Calculated properties

Q: What does r2SCAN give for IrRhNi2 in I-4m2?
A: The density of states within about 0.2 eV of the Fermi energy is 1.248 states/eV per atom and the mean Fermi velocity ⟨v_F⟩ is 3.055 10⁵ m/s.

Task: estimate the HISS result for AlPd3 in I4/mcm.
Answer: calculated VBM–CBM gap 0.00 eV

Task: estimate the r2SCAN result for a (001) slab of TiBaS4 in C2/c (11.1 Å thick film).
Answer: surface energy 0.29 J/m²

Q: What does LDA give for the (100) surface of RbCuFCl2 in I4/mcm (3.6 Å film)?
A: The work function is 6.28 eV.

Q: What does PBEsol give for Zn8Ir in I4/mmm?
A: The bulk modulus B_0 is 120 GPa.

Q: What does HSE06 give for a Zn dopant on a Cu site in GaCuZrGe in P4/nmm (1-in-8 replacement)?
A: The substitutional energy is -0.02 eV.

Task: estimate the HISS+SOC result for a (100) slab of SnAgYTe3 in P2_1/m (8.5 Å thick film) (remark: doubtful: it includes the strain energy of another functional's geometry).
Answer: surface energy 0.33 J/m²

Q: What does r2SCAN give for RbCsAs3 in Fmmm (remark: doubtful)?
A: The electron band mass is 0.62 m_0.

Q: What does HSE06 give for Pd4Te in P-421c?
A: The density of states within about 0.4 eV of the Fermi energy is 0.320 states/eV per atom and the largest normal-mode wavenumber at the simulation cell's Brillouin-zone center is 218.3 cm-1.

Task: estimate the r2SCAN result for a vanadium dopant on a Hf site in HfLa2CaO6 in R3 (1-in-4 replacement).
Answer: calculated highest occupied to lowest unoccupied eigenvalue gap 0.832 eV

Task: estimate the r2SCAN+D3(BJ) result for AlTaSe2S2 in P-1.
Answer: average distance between Se and its 3 nearest neighbours 2.557 Å

Task: estimate the HSE06 result for ScCo2 in P63/mmc.
Answer: calculated VBM–CBM gap 0.00 eV
Experimentally, ScCo2 (MgCu2 type, Fd-3m) has a band gap of 0 eV (a metal, no gap).

Q: What does SCAN+rVV10 give for a Cd dopant on an Al site in AlGa4Pd in I4/mcm (12.5% Cd-doped)?
A: The density of states within about 0.4 eV of the Fermi energy is 0.245 states/eV per atom.

Q: What does HSE06 give for Re substituting for Ge (6-fold site) in gamma-Ge3N4 in Fd-3m (1 in 12)?
A: The calculated maximum gap around the Fermi energy is 1.354 eV, the calculated highest occupied to lowest unoccupied eigenvalue gap is 1.354 eV, the net spin magnetization integrated over the cell is 3 μB and the highest spin moment of any atom is 1.739 μB.

Q: What does PET-OMat-S (machine-learned potential) give for CoBaTe2O8 in C2/m (remark: without LO-TO splitting)?
A: The maximum zone-center phonon frequency (no LO-TO splitting) is 785 cm-1.

Q: What does HSE06 give for a Cu dopant on a Ga site in GaRh2LaGe in I4mm (1-in-5 replacement)?
A: The density of states within about 0.4 eV of the Fermi energy is 0.388 states/eV per atom.

Q: What does r2SCAN give for a (100) slab of AgLiSO4 in I-4 (10.1 Å thick film)?
A: The surface energy is 0.37 J/m².

Task: estimate the r2SCAN result for a (110) slab of AuO in P2_1/c (10.9 Å thick film).
Answer: calculated VBM–CBM gap 0.00 eV

Q: What does rev-vdW-DF2 give for a (110) slab of TaLaN2O in Pmc2_1 (9.9 Å thick film)?
A: The EA is 3.90 eV.

Q: What does r2SCAN give for a Ti dopant on a Hf site in Al5IrHf in P4/mmm (1-in-4 replacement)?
A: The density of states within about 0.4 eV of the Fermi energy is 0.327 states/eV per atom.

Task: estimate the rVV10 result for V2Se in P4/nmm.
Answer: density of states within about 0.4 eV of the Fermi energy 0.840 states/eV per atom

Q: What does r2SCAN+SOC give for a Cu dopant on a Pd site in Pd2LaGe in Pnma (1-in-16 replacement) (remark: doubtful: it includes the strain energy of another functional's geometry)?
A: The substitutional energy is 1.06 eV.

Task: estimate the PBEsol result for the (100) surface of FePtCu in Imm2 (6.7 Å film).
Answer: average nearest-neighbor distance 2.515 Å, film thickness (nucleus to nucleus) 5.209 Å and smallest interatomic separation 2.475 Å

Q: What does LDA give for a Mo dopant on a Ge site in L12 Ni3Ge in Pm-3m (11.1% Mo-doped)?
A: The density of states within about 0.4 eV of the Fermi energy is 0.628 states/eV per atom.